{"compound": "triclinic C7H8BrCuNO", "space_group": "No. 2", "method": "r2SCAN+rVV10", "bulk over shear modulus": 2.30, "longitudinal sound speed [km/s]": 3.15, "transverse sound speed [km/s]": 1.65, "mean sound speed [km/s]": 1.85, "Debye temperature [K]": 254, "minimum lattice thermal conductivity [W/(m K)]": 0.76}
{"compound": "Na3(CO3)Cl", "space_group": "R-3c", "method": "r²SCAN", "hole mass (in the ab plane) [m_e]": 7.6, "hole mass (along c) [m_e]": 14}
{"compound": "rhombohedral CuAsO3", "space_group": "No. 148", "method": "r²SCAN", "colour CIELAB (L*)": 53, "colour CIELAB (a*)": -6, "colour CIELAB (b*)": 2, "colour CIELAB (C*)": 6}
{"compound": "tetragonal NiCo3Y2P4", "space_group": "No. 115", "method": "r²SCAN", "bulk modulus [GPa]": 163}
{"compound": "orthorhombic AgCaGe", "space_group": "No. 62", "method": "r²SCAN", "states at the Fermi level per eV per atom of its element (Ca 3d)": 0.23, "states at the Fermi level per eV per atom of its element (Ag 4d)": 0.064, "states at the Fermi level per eV per atom of its element (Ge 4s)": 0.020, "states at the Fermi level per eV per atom of its element (Ge 4p)": 0.46}
{"compound": "monoclinic AuFeBr5", "space_group": "No. 15", "method": "r2SCAN+U+rVV10", "states at the Fermi level [per eV per atom]": 0.075}
{"compound": "rhombohedral Bi4PtPd2", "space_group": "No. 166", "method": "r²SCAN", "shear modulus [GPa]": 19.2, "Young's modulus [GPa]": 54.0, "Poisson ratio": 0.40, "density [g/cm³]": 12.1, "hydrostatic bulk modulus [GPa]": 94.1, "universal anisotropy index": 0.62}
{"compound": "Y4Fe4Al", "space_group": "C2/m", "method": "r²SCAN", "electrons per atom (filled shells, Y 4d)": 2.2, "band centre from the Fermi level (filled shells, Y 4d) [eV]": -1.76, "electrons per atom (filled shells, Fe 3d)": 6.8, "band centre from the Fermi level (filled shells, Fe 3d) [eV]": -2.40, "electrons per atom (filled shells, Al 3p)": 2.6, "band centre from the Fermi level (filled shells, Al 3p) [eV]": -2.48}
{"compound": "cubic GaPtRuFe", "space_group": "No. 216", "method": "r²SCAN", "magnetisation [T]": 0.95, "spin polarisation at Fermi level [%]": -31}
{"compound": "Rb3NpF6", "space_group": "P21/c", "method": "r²SCAN", "formation energy [eV per atom]": -3.4}
{"compound": "rhombohedral CrBiO3", "space_group": "No. 161", "method": "r2SCAN+U", "quadrupole coupling size (Cr) [MHz]": 1.70, "highest NQR line (Cr) [MHz]": 0.849, "field gradient Vzz (O) [×10²¹ V/m²]": -3.33, "field gradient's asymmetry (O)": 0.58, "quadrupole coupling size (O) [MHz]": 2.06, "highest NQR line (O) [MHz]": 0.584}
{"compound": "orthorhombic PtRh2La2Si3", "space_group": "No. 38", "method": "r²SCAN", "electrons per atom (filled shells, La 5d)": 2.1, "band centre from the Fermi level (filled shells, La 5d) [eV]": -2.88, "electrons per atom (filled shells, La 4f)": 0.2, "band centre from the Fermi level (filled shells, La 4f) [eV]": -2.19, "electrons per atom (filled shells, Rh 4d)": 8.3, "band centre from the Fermi level (filled shells, Rh 4d) [eV]": -3.28}